Simulation summary

Q: What does GGA-PBEsol give for Cs$_{3}$AsS$_{3}$ (#160)?
A: The bulk modulus K is 14 GPa.

Q: What does PET-OMAD-S (machine-learned potential) give for Pt$_{5}$Pd$_{3}$ (#38)?
A: The bulk modulus K is 243 GPa.

Q: What does MACE-MPA-0 (machine-learned potential) give for AuNi$_{5}$ (#123)?
A: The bulk modulus K is 189 GPa.

Task: estimate the MACE-MPA-0 (machine-learned potential) result for ordered HfTa$_{0.5}$Nb$_{0.5}$N$_{2}$ (#156).
Answer: bulk modulus K 313 GPa

Task: estimate the PET-OMAD-S (machine-learned potential) result for ordered Ti$_{2}$CSi$_{0.5}$Sn$_{0.5}$ (#187).
Answer: bulk modulus K 148 GPa

Q: What does PET-OMat-S (machine-learned potential) give for Ag3VTe4 (P-43m)?
A: The bulk modulus K is 18 GPa.

Q: What does PET-OMat-S (machine-learned potential) give for ordered BaLaIn$_{0.5}$Ga$_{1.5}$Al$_{2}$ (#107)?
A: The bulk modulus K is 30 GPa.

Q: What does HSE give for AlSrF$_{6}$ (#225)?
A: The bulk modulus K is 50 GPa.